First-principles data

formula  space group  method  remark  formation energy [eV per atom]  experiment
Pt2P  P4/mmm  r2SCAN  -  -0.23  -
Co4Zn3Sn  I4/mmm  LDA  -  -0.08  -
Cu5Rh  Amm2  PET-OMat-S (machine-learned potential)  -  0.04  -
Ag5NiSn2  R3m  PBEsol  -  0.01  -
Al2Co4CrFe  R-3m  AM05  doubtful: it includes the strain energy of another functional's geometry  -0.29  -
CoCu7  I4/mmm  BEEF-vdW  doubtful: it includes the strain energy of another functional's geometry  0.11  -
Li2MgS6Y3  C2/m  HSE06  -  -1.99  -
ordered TaSi0.5Ge1.5  C2  r2SCAN  -  -0.20  -
Cu2GeTe4Zn  Aem2  SevenNet-l3i5 (machine-learned potential)  -  -0.17  -
Ba3Cu  Cmmm  MACE-MPA-0 (machine-learned potential)  -  0.07  -
BiPO4 (bismuth phosphate)  I4_1/amd  PBEsol  -  -2.02  BiPO4 (monoclinic, P21/c): formation enthalpy -1173 kJ/mol
ScTaBi  I4/mmm  r2SCAN  -  -0.30  -
NbCo3Ge2  P4/mmm  MS2  doubtful: it includes the strain energy of another functional's geometry  -0.20  -
InSbSe3  Cmc2_1  LAK  doubtful: it includes the strain energy of another functional's geometry  -0.40  -
Al3Co3MoTa  Pmm2  MACE-MPA-0 (machine-learned potential)  -  -0.19  -
Al4As8Ga3In  R3m  MACE-MPA-0+D3(BJ) (machine-learned potential)  -  -0.34  -
HfMnRhIr  P-42m  PET-OMat-S (machine-learned potential)  -  -0.63  -
CdLiRbSe2  I-4m2  SevenNet-0 (machine-learned potential)  -  -1.04  -
Co4Pd  I4/mmm  PBEsol  -  0.06  -
Ni2FeTaO6  R3  HSE06  doubtful: it includes the strain energy of another functional's geometry  -2.06  -
S2Se2Y3  C2/m  r2SCAN  -  -2.24  -
Al8As4Bi6GaIn  Pm  AM05  doubtful: it includes the strain energy of another functional's geometry  -0.03  -
AgMnTe2  Cm  PBEsol  -  -0.02  -
CdHgS4Zn2  Ama2  HSE06  -  -0.69  -
Mg2S3SeZn2  Cmm2  GAM  -  -0.80  -
ordered Hf0.5Ti0.5Se2  C2/c  r²SCAN+D3(BJ)  -  -1.41  -
Au4In2La  I4/mmm  N12  -  -0.48  -
Ge3SiTa4Zr4  Pm  vdW-DF2  doubtful: it includes the strain energy of another functional's geometry  -0.41  -
O4Sr3Zn  Pm-3m  r2SCAN  -  -2.45  -
BaGaO8P2  C2/m  OFR2  doubtful: it includes the strain energy of another functional's geometry  -2.26  -
Cr3FeTa2  R-3m  PBEsol  -  -0.13  -
AuIn2Ti3  P4/mmm  LDA  doubtful: it includes the strain energy of another functional's geometry  -0.31  -